α-cristobalite SiO2(101) with 4.9 NH2 per nm², reaction N-H* + SiMe3(NMe2) → N-SiMe3* + HNMe2 (SiMe3(NMe2) = (dimethylamino)trimethylsilane), 1.63 nm² cell by r2SCAN+rVV10 (remark: this method missed its lab check on barriers; the slab has a lower form; the surface is metastable, as it has a lower form) → activation barrier (from the adsorbed state) 1.32 eV, transition-state energy (relative to the separated reactants) 0.66 eV
Ti:ZrO₂ in the antipolar Pbca phase, 6.25 cation% Ti, εxx = εyy = -2% referred to the polar phase's (001) plane, this phase's own lowest-energy orientation, one SQS realization, Zr₃₀Ti₂O₆₄ by LDA (remark: not checked against measurements) → shortest edge of the pseudocubic cell 4.895 Å, middle edge of the pseudocubic cell 5.097 Å, longest edge of the pseudocubic cell 5.196 Å
C15 LuIr₂, r2SCAN-relaxed structure by r²SCAN → mean Fermi velocity 3.38 ×10⁵ m/s
fluorinated α-Al₂O₃(0001) with 10.2 F/nm², reaction Al* + 3 F* + 3 SiI4(g) → Al vacancy + AlI3(g) + 3 SiFI3(g) at a top Al atom (originally bonded to 3 F and 3 O), 1.37 nm² supercell with the surface rebuilt by ωB97M-V//r2SCAN+rVV10 (remark: r2SCAN+rVV10 missed its lab check on which materials etch; the starting site has a lower form; the surface has many rebuilt forms, and lower ones may exist) → overall reaction energy per atom removed 3.82 eV